At the MACE-MPA-0 (machine-learned potential) level, a neutral phosphorus vacancy defect (VP) (next to 2 Al and 2 In) in In₂Al₂N₃P (#6) (32-atom supercell, referenced to the pure elements) shows a formation energy of 0.88 eV. According to r²SCAN, MgCd₃Te₂Se₂ (#35) has a bulk modulus of 45 GPa. According to r²SCAN, the Hf₂PSe (112̄0) surface (#160) (3.6 Å thick) (remark: doubtful) has a density of states within about 0.2 eV of the Fermi level of 0.377 states/eV per atom. According to PBEsol, the TiNiSi (101̄0) surface (#189) (10.5 Å thick) has a work function of 3.70 eV.